[LAK on r2SCAN geometries] amorphous InGaO_x (In/Ga = 1/2), In atom (with a share of the trapped electrons; neighbours O at 2.13 and 2.17 Å; nearest metal Ga at 2.98 Å; 1.79 Å from the defect) at an O vacancy (charge 0; the missing O was bonded to 2 In and 2 Ga; nearest metals In at 1.8 Å, Ga at 2.1 Å, Ga at 2.1 Å, In at 2.6 Å and Ga at 3.3 Å) (remark: such values missed their lab check, which had only other elements; a learned potential made the glass): quadrupole coupling C_Q of ¹¹⁵In = -488 MHz, field-gradient asymmetry η = 0.76
[harmonic transition-state theory on rev-vdW-DF2] reaction Ru(tmm)(CO)3* → Ru(tmm)(CO)2* + CO* on Ru(10-15) precovered with 8.9 O per nm², 1.69 nm² cell, tmm: trimethylenemethane (remark: this method missed its lab check on clean surfaces' barriers; the layer has a lower arrangement that the search missed; the barrier may be far too high, as the path may not begin at the reactant's lowest pose; the layer rearranges into a higher form than its reference, and a lower one may exist; the search may have missed a lower arrangement of the layer; may be too fast, as any rise to the separated fragments isn't counted): log10 of the reaction probability per collision from the gas (300 °C, if the layer doesn't block it) = 0.0
[hybrid DFT (HSE06)] Si vacancy near the SiO2/Si(111) interface, depth 4.7 Å in Si (interface 2), site coordinated by 4 Si (remark: one site in one model; a nearby site is lower; a lower state of another sort isn't counted; includes a wider rearrangement of the stack; its rebonding leaves an atom further out short of a bond; not converged with the cell's size; this method missed its lab check): effective correlation energy U (charge +1) = 0.11 eV
[r2SCAN-D4/SMD//B3LYP-D4] wet chemical oxidation of the Ga-As bond in GaAs (cluster model Ga(OH)2(H2O)-AsH2) by aqueous H2O2, 6 extra explicit H2O, [etchant] = 1 M, multistep oxidation pathway (remark: this method missed its lab check; the change with temperature is unreliable; the metal has fewer neighbors than in many solids, so may react far more easily than its film; the metal may hold too few waters; ωB97M-V's barriers on metals are below measured ones): log10 of the Eyring rate per bond in s⁻¹ (80 °C, 1 mol/L of etchant) = 4.7
[hybrid DFT (HSE06)] monoclinic Ga2O3, niobium atom occupying a gallium lattice site, charge +1, spin 1/2, on the Ga site with 6 O at a mean 2.00 Å, about Cs symmetry, nucleus: O with 2 Ga at 1.85 to 1.97 Å and 1 Nb at 2.00 Å, 2.0 Å from the atom with the most spin, mean of 2 alike: net p spin on the atom (in its PAW sphere) = 0.003 electrons
[CCSD(T) with measured sublimation enthalpies and rev-vdW-DF2's formation energy of the solid] the reaction Ti(N(CH3)2)3Cp(g) + 33/8 SiH2Cl2(g) → TiSi(s) + 2 SiHCl3(g) + 3 CH3NCH2(g) + 9/8 SiCl2(g) + 5/2 C2H4(g) + 17/8 H2(g): reaction enthalpy at 298 K = 5.32 eV
[r2SCAN on HSE06 geometries] tetragonal rutile SnO2, molybdenum atom occupying a tin lattice site, charge +1, spin 1/2, about D2h symmetry, nucleus: O with 3 Sn at 2.05 to 2.08 Å, 3.8 Å from the atom with the most spin, mean of 4 alike: quadrupole coupling eQVzz/h of ¹⁷O = 6.45 MHz, net spin on the atom (in its Voronoi cell) = 0.007 electrons
[DFT (r2SCAN)] amorphous Ga-Zn oxide (Ga:Zn = 1:1), H atom (neighbours Ga at 1.67 Å (which has 3 O), Ga at 1.79 Å (3 O); nearest O at 2.68 and 2.70 Å) at an O vacancy holding one H (charge 0; as H on metal; the missing O was bonded to 2 Ga and 1 Zn; nearest metals Ga at 1.9 Å, Ga at 2.0 Å, Zn at 3.4 Å, Ga at 3.7 Å and Ga at 3.7 Å) (remark: not checked against measurements; a learned potential made the glass; this form is never the stable one in HSE06): isotropic ¹H hyperfine coupling = 4.4 MHz, principal ¹H hyperfine value (smallest in size) = 3.1 MHz, principal ¹H hyperfine value (middle in size) = 3.1 MHz, principal ¹H hyperfine value (largest in size) = 6.8 MHz
[r2SCAN+rVV10] bare Mo(110), band of the antisymmetric Mo-O stretch of O bonded to three Mo (the lower in wavenumber of 2 such; one mode per cell) at the reacting site after the step OMe* → O* + CH3* (earlier: OMe is adsorbed alone), 1.1 nm² cell (remark: such values missed their lab check in r2SCAN+rVV10; the product may have lower forms): harmonic wavenumber = 338 cm-1, harmonic wavenumber with D in place of H = 337 cm-1
[DD-PBE0] interstitial H in amorphous In2O3 (in cells of 150 atoms) (remark: a learned potential made the glass; not checked against measurements; some of its traps are shallow in r2SCAN, and may ionise in a larger cell): standard deviation over sites of the energy as a hydroxyl beside two trapped electrons less that as a hydride (charge -1) = 0.60 eV
[DFT (r2SCAN)] cubic Mo3Al in Pm-3n, Cr3Si structure, under uniaxial tensile stress along [100] (remark: this method missed its lab check; in r2SCAN an instability sets in before the peak): ideal tensile strength (first peak of the true stress) = 41.0 GPa, ratio of the ideal strength to the Young's modulus = 0.104
[DFT (r2SCAN)] amorphous InZnO_x (In/Zn = 1/2), Zn atom (bonded to 3 O and 1 H; to 5 O without the defect; 1.71 Å from the defect) at an O vacancy holding one H (charge -1; as H on metal; the missing O was bonded to 1 In and 3 Zn; nearest metals Zn at 1.9 Å, Zn at 2.1 Å, In at 2.3 Å, Zn at 2.4 Å and Zn at 2.8 Å) (remark: such values missed their lab check; a learned potential made the glass; it may ionize in a larger cell; metals trap two of the electrons, and in HSE06 such forms are almost never as stable as charge +1): quadrupole coupling C_Q of ⁶⁷Zn = -19.0 MHz, field-gradient asymmetry η = 0.61
[DFT (r2SCAN)] a Ga dangling bond (backed by three N) with Mg in place of the Ga near the interface of SiO2 on the polar faces of GaN, 0.7 Å into the GaN from interface 1, the Ga face, (0001), of GaN against SiO2 (remark: one site in one model; not checked against measurements): passivation reaction energy (negative if exothermic) exchanging atoms with hcp Mg and α-Ga (Fermi level at mid-gap of GaN) = -1.13 eV
[PW6B95-D3(BJ)//ωB97X-D3(BJ)] homogeneous gas-phase abstraction Al(CH3CH(CH3)O)(CH3)2 + Br ⟶ Al(CH3CH(CH2)O)(CH3)2 + HBr: reaction enthalpy at 298 K = 63.7 kJ/mol
[B3LYP-D4/C-PCM] second transition state of Ge-Si bond rupture in the wet etching of SiGe by aqueous OH⁻ (cluster model GeH2(SiH3)-SiH3), no further explicit waters, etchant at 1 mol/L, direct path with no adduct; at this point: H transfer: Ge-Si distance (bond to the leaving group) = 4.094 Å, magnitude of the imaginary frequency = 1467 cm-1
[LDA + Kubo-Greenwood on PBEsol geometries] orthorhombic Co2Si in Pnma, random substitution of silicon by cobalt, 6.2 defects per 100 total sites or 19% of Si sites, initial moments parallel, no phonons, isotropic average, spin-up and spin-down conductivities summed (remark: may be somewhat high, as the method gives the perfect crystal a resistivity too; spin mixing could raise it; unreliable and perhaps mostly an artifact, as the method gives even the perfect crystal a sizable resistivity; the host has few or slow carriers, so it may be off severalfold; functionals differ widely on it; any ferromagnetism of this host is weak, and may not be real): residual resistivity = 111 μΩ cm, residual resistivity per defect concentration = 18 μΩ cm per % of sites
[harmonic transition-state theory on r2SCAN+rVV10//rev-vdW-DF2] surface reaction Hf(NH2)I3_ads → HfI3_ads + NH2_ads at the Hf/N-terminated (100) surface of HfN (remark: the same calculation in rev-vdW-DF2 missed its lab check on barriers): log10 of the forward rate constant in s⁻¹ (200 °C) = -2.7, log10 of the forward rate constant in s⁻¹ (300 °C) = 0.0, log10 of the forward rate constant in s⁻¹ (400 °C) = 2.0, log10 of the backward rate constant in s⁻¹ (300 °C, per site at unit coverages) = 10.3
[DFT (r2SCAN)] O-site-doped In2O3 (Ia-3) with [Br]/([Br] + [O]) = 2.08% (9.5×10²⁰ cm⁻³), periodic array of neutral dopants, at the undoped r2SCAN lattice, site symmetry 1 (remark: not checked against measurements): mean nearest-neighbor distance of Br = 2.583 Å, shortest nearest-neighbor distance of Br = 2.467 Å, longest nearest-neighbor distance of Br = 2.712 Å, displacement of Br from the lattice site = 0.39 Å, mean nearest-neighbor distance of the replaced atom in the undoped host = 2.188 Å
[transition-state theory on r2SCAN+rVV10] amorphous SiO2 surface bearing 4.1 OH groups per nm², reaction O-H* + O-SiH2Me* → (O)2SiHMe* + H2 (later ligand exchange; following O-H* + SiH3Me → O-SiH2Me* + H2; the grafted Si is bonded to one O of the surface), A = 1.45 nm² per surface cell (remark: this method missed its lab check on barriers; one patch of a glass that a learned potential made): log10 of the rate constant of crossing the barrier in s⁻¹ (100 °C) = -3.6, log10 of the rate constant of crossing the barrier in s⁻¹ (200 °C) = -0.4, log10 of the rate constant of crossing the barrier in s⁻¹ (300 °C) = 1.7, log10 of the rate constant of crossing the barrier in s⁻¹ (400 °C) = 3.2
[DFT-PBEsol] amorphous InGaZnO4 with 6.9 OH per nm², band of the O-H stretch of OH bonded to Ga (one mode per cell) at the reacting site before the step O-AlCl2* + H2O → O-AlCl(OH)* + HCl (earlier: AlCl3 monomer binds at O-H and loses Cl as HCl), 1.2 nm² cell (remark: not checked against measurements; one small patch, and a learned potential made the glass): infrared intensity (per cell, field normal to the surface) = 9.6 km/mol
[r2SCAN+rVV10] Ta(110) with 3.3 Br per nm² on its terrace, etch step *TaBr2 + *Br → TaBr3(g) (the Ta is an adatom, and takes Br from the terrace), 1.23 nm² cell (remark: other bonds change too): zero-point correction to the activation barrier = -0.01 eV
[DFT (r2SCAN)] amorphous mixed oxide of indium, gallium and zinc in the atomic proportions 5:1:3, In atom (bonded to 5 O; to 6 O without the defect; 3.87 Å from the defect) at an O vacancy (charge +2; the missing O was bonded to 2 In and 2 Zn; nearest metals In at 2.1 Å, Zn at 2.4 Å, In at 2.5 Å, Zn at 2.7 Å and Zn at 2.9 Å) (remark: not checked against measurements; a learned potential made the glass; includes a lasting rearrangement of the glass; without the cell's charged background, about 0.2 eV higher per unit of positive charge; with the core hole its sign may differ): initial-state In 1s binding-energy shift (relative to its element's mean in the defect-free film) = 0.09 eV, initial-state In 1s binding-energy shift (relative to the same atom without the defect) = 0.09 eV
[DFT (r2SCAN)] AlN, complex formed by an oxygen atom occupying a nitrogen lattice site and a zinc atom occupying an aluminum lattice site, charge state 0 (remark: such values missed their lab check, which had only other elements): initial-state Al 2p binding-energy shift from the perfect crystal (mean over 3 atoms 2.4 Å from the defect's centre) = 0.52 eV, initial-state Al 2p binding-energy shift from the perfect crystal (mean over 2 atoms 3.3 Å from the defect's centre) = -0.18 eV, initial-state Al 2p binding-energy shift from the perfect crystal (mean over 2 atoms 3.7 Å from the defect's centre) = -0.16 eV, initial-state Al 2p binding-energy shift from the perfect crystal (mean over 2 atoms 3.9 Å from the defect's centre) = -0.18 eV
[r2SCAN+rVV10] polar Pca2_1 Hf0.5Zr0.5O2(001) slab between the O faces of two RuO2(100) electrodes shorted together, 8 cation planes thick, ordered alloy, rutile RuO2 strained to fit the film, abrupt single-domain model, polarization counted from cubic fluorite, with 1/2 N added for each outermost cation at its top interface, polarized toward the top interface, at the interface that the polarization points toward (remark: not checked against measurements; the film reconstructed here): areal density of contacts from the film's Zr to the electrode's O = 6.3 per nm², shortest length of contacts from the film's Zr to the electrode's O = 2.09 Å, mean length of contacts from the film's Zr to the electrode's O = 2.21 Å, areal density of contacts from the film's Hf to the electrode's O = 3.8 per nm², shortest length of contacts from the film's Hf to the electrode's O = 2.10 Å, mean length of contacts from the film's Hf to the electrode's O = 2.17 Å